MgLu₂TiO₆ (space group #14), (010) face, 11.1 Å film by SOGGA -> ionization potential (IP) 6.03 eV
LiBC (space group P63/mmc), (11-20) surface, 4.1 Å film by r²SCAN -> ionization potential (IP) 3.97 eV
KLiZnO₂ (space group #12), (100) face, 9.3 Å film by OFR2 -> ionization potential (IP) 2.86 eV
CaY₂Se₄ (space group #74), (110) face, 14.5 Å film by HSEsol+SOC -> ionization potential (IP) 5.69 eV
Ga₂AlN₂P (space group #44), (100) face, 8.5 Å film by GGA-PBEsol -> ionization potential (IP) 5.47 eV
PdP₂S₆ (space group #5), two-dimensional crystal, 3 layers by HSE06+D3 -> ionization potential (IP) 6.74 eV
BaSrSbI (space group #160), (112̄0) face, 9.8 Å film by GGA-PBEsol -> ionization potential (IP) 3.55 eV
FrRbCu₂Te₂ (space group #8), (010) face, 8.7 Å film by MS-B86bl -> ionization potential (IP) 3.84 eV
CsHg₂GaSe₄ (space group #23), (001) face, 4.6 Å film by HSE -> ionization potential (IP) 6.04 eV
MnVSb₂O₈ (space group #65), (010) face, 9.8 Å film by HSE -> ionization potential (IP) 6.53 eV
Zn5S4Te (space group I-4), (100) surface, 8.7 Å film by HISS -> ionization potential (IP) 6.57 eV
ScBiS₃ (space group #11), (100) face, 6.1 Å film by HSE -> ionization potential (IP) 6.44 eV